Computed values

At the PBE+U level, rhombohedral Ag3CoF6 [#148] shows a calculated lowest unoccupied minus highest occupied band energy on the Brillouin-zone sampling grid (can exceed the band gap, 0 if smaller than 0.1 eV) of 0.00 eV. According to DFT (r2SCAN), tetragonal K2LiMnF6 [#139] has a calculated lowest unoccupied minus highest occupied band energy on the Brillouin-zone sampling grid (can exceed the band gap, 0 if smaller than 0.1 eV) of 0.71 eV. At the PBE+U level, orthorhombic Na3PdNiO4 [#63] shows a calculated lowest unoccupied minus highest occupied band energy on the Brillouin-zone sampling grid (can exceed the band gap, 0 if smaller than 0.1 eV) of 0.77 eV. According to DFT (PBE), trigonal LaFe2As2 [#154] has a calculated lowest unoccupied minus highest occupied band energy on the Brillouin-zone sampling grid (can exceed the band gap, 0 if smaller than 0.1 eV) of 0.00 eV. At the DFT (r2SCAN) level, monoclinic LaMn6CoO12 [#12] shows a calculated lowest unoccupied minus highest occupied band energy on the Brillouin-zone sampling grid (can exceed the band gap, 0 if smaller than 0.1 eV) of 0.00 eV. At the PBE+U level, orthorhombic EuLa2Ni3Zn [#63] shows a calculated lowest unoccupied minus highest occupied band energy on the Brillouin-zone sampling grid (can exceed the band gap, 0 if smaller than 0.1 eV) of 0.00 eV. According to DFT (r2SCAN), MgCo2V2O8 [C2/m] has a calculated lowest unoccupied minus highest occupied band energy on the Brillouin-zone sampling grid (can exceed the band gap, 0 if smaller than 0.1 eV) of 1.14 eV. At the DFT (r2SCAN) level, NaLi3Mn4O8 [C2/m] shows a calculated lowest unoccupied minus highest occupied band energy on the Brillouin-zone sampling grid (can exceed the band gap, 0 if smaller than 0.1 eV) of 0.20 eV.